DFT results

compound & space group & system & theory & remark & result \\
\hline
Rb6PtSn & Amm2 & - & r2SCAN & - & nearest neighbours (Pt–Sn) 2.59 Å; nearest neighbours (Rb–Pt) 3.38 Å; nearest neighbours (Rb–Sn) 3.78 Å; nearest neighbours (Rb–Rb) 3.99 Å \\
YMgCu2 & P63/mmc & (10-10) surface, ending in 2 Mg over YCu2 and, on the other side, ending in YCu2 over YCu2 & r2SCAN & - & mean surface energy 1.25 J/m²; mean tensile surface stress averaged over directions 1.0 N/m \\
FePd$_2$ & I4/mmm, no. 139 & (001)-oriented surface, terminated by Pd over Fe & r2SCAN & - & work function 4.59 eV \\
SiC & - & Pd interstitial migration, 3C, singly positive, unpaired electrons: 1 & RPA+ on HSE06's orbitals & The program warned of lost_moment; this method missed its lab check & migration barrier (in all three dimensions) 1.53 eV \\
SrPt4Ge12 & Im-3 & neutral Ge vacancy, Ge-rich & r2SCAN & - & defect formation energy 1.44 eV \\
Zn4TeSe3 & P-43m & F on Te's site, in the growth that favours it most & r2SCAN+rVV10 with HSE06 band edges & - & formation energy with Fermi level in mid gap 1.29 eV \\
Hf2Pd2InSb & I-42d & (100) surface, ending in half a plane of Pd over Hf2InSb, from the bulk band edges & r2SCAN & - & electron affinity 3.79 eV \\
kyanite-type Al$_2$GeO$_5$ & - & $\mathrm{Co_{Al}}$, on the 2i (0.04, 0.32, 0.3) site & r2SCAN with HSE06 band edges & - & unpaired electrons (charge +1) 1; unpaired electrons (charge 0) 0.00; unpaired electrons (charge -1) 3 \\
CdGa$_4$Sb$_4$Se & R3m, no. 160 & $\mathrm{V_{Sb}}$, site at 0 0 0.95, multiplicity 3, Wyckoff letter a & r2SCAN+rVV10 with HSE06 band edges & further charges may be stable & transition level above valence band (0/-1) 0.18 eV; transition level below conduction band (0/-1) 0.61 eV; transition level above valence band (-1/-2) 0.79 eV; transition level below conduction band (-1/-2) 0.01 eV \\
Sr$_2$IrN$_2$ & I4/mmm, no. 139 & (101)-oriented surface, terminated by Sr over N & r2SCAN & - & outer atoms move out from slab middle (Sr) -0.21 Å \\
Cd$_3$SeS$_2$ & Fdd2, no. 43 & $\mathrm{Co_{Cd}}$, Wyckoff site 16b, x = 0.01, y = 0.08, z = 0.5, growth conditions minimizing the defect formation energy & r2SCAN+rVV10 with HSE06 band edges & further charges may be stable & formation energy with Fermi level at valence band top (charge +2) 0.88 eV; formation energy with Fermi level at valence band top (charge +1) 0.10 eV; formation energy with Fermi level at valence band top (charge 0) 0.24 eV; formation energy with Fermi level at valence band top (charge -1) 2.60 eV \\
cubic antiperovskite Mg$_3$SbN & - & (100)-oriented surface, terminated by a half layer of MgSb over Mg$_2$N, from the bulk band edges & r2SCAN & - & electron affinity 3.44 eV \\
Fe$_5$Pt & Cmmm, no. 65 & (110)-oriented surface, terminated by a half layer of Fe over Fe and Fe & r2SCAN & - & tensile surface stress averaged over directions 0.5 N/m \\
ZnZrCl$_6$ & P$\bar{3}$1c, no. 163 & - & r2SCAN+rVV10 & - & energy of formation -1.88 eV/atom \\
HfPdGa & P$\bar{6}$2c, no. 190 & (10$\bar{1}$0)-oriented surface, terminated by a half layer of Ga over 2 Pd and, on the other side, terminated by a half layer of Ga over Hf & r2SCAN & - & mean surface energy 1.97 J/m²; mean tensile surface stress averaged over directions 1.6 N/m \\
V$_6$GeSb & Pm$\bar{3}$, no. 200 & (100)-oriented surface, terminated by V over V$_2$Ge and, on the other side, terminated by V$_2$Sb over V & r2SCAN & - & mean surface energy 2.22 J/m²; mean tensile surface stress averaged over directions 2.8 N/m \\
Ca3Ag2Zn & P4/mmm & (001) surface, ending in Ca over Zn and, on the other side, ending in Ag over Ca and Ag & r2SCAN & - & mean surface energy 0.80 J/m²; mean tensile surface stress averaged over directions 0.2 N/m \\
Mg$_6$ZrO$_8$ & Fm$\bar{3}$m, no. 225 & (100)-oriented surface, terminated by O over Mg$_4$O$_2$, from the bulk band edges & r2SCAN & - & electron affinity 0.40 eV \\
ordered Hf$_{0.875}$Zr$_{0.125}$O$_2$ & P$\bar{1}$, no. 2 & (11$\bar{3}$)-oriented surface, terminated by 4 O over 4 O and 4 O & r2SCAN & - & filled surface states above valence top 0.37 eV; tensile surface stress averaged over directions 3.3 N/m \\
Al$_4$SnSe$_7$ & Pc, no. 7 & $\mathrm{V_{Se}}$, Wyckoff position 2a at (0.37, 0.42, 0.69), chemical potentials most favourable to the defect & r2SCAN+rVV10 with HSE06 band edges & - & formation energy with Fermi level at valence band top (charge -4) 13.36 eV \\
CuNbO3 & P21/c & neutral Cu vacancy, Cu-rich & r2SCAN & - & unrelaxed formation energy 0.22 eV; change of net moment 1 μB \\
β-Ga2O3 & C2/m & vacancy of Ga next to interstitial H & r2SCAN & v_Ga–H_i(+2) can rearrange into a lower defect; the host may rearrange around v_Ga–H_i(+2); v_Ga–H_i can rearrange into a lower defect; v_Ga(+1) can rearrange into a lower defect; the host may rearrange around v_Ga(+1); v_Ga can rearrange into a lower defect & binding energy (positive if they attract) (v_Ga(+1) + H_i(+1) → v_Ga–H_i(+2)) 1.22 eV \\
ordered Hf$_{0.5}$Zr$_{0.5}$O$_2$ & Pc, no. 7 & $\mathrm{La_{Hf}}$-$\mathrm{Ti_{Hf}}$ pair, alloy with ordered site occupancy & HSE06 & the host may rearrange around La_Hf–Ti_Hf(+2); the host may rearrange around La_Hf(+2); the host may rearrange around Ti_Hf(+2) & binding energy (positive if they attract) (Fermi level at the host's own trapped hole's level) 0.17 eV \\
NbFe$_6$Ge$_6$ & P6/mmm, no. 191 & Fe and Nb on each other's sites, charge: 0 & r2SCAN & - & energy to exchange two nearby atoms 2.36 eV \\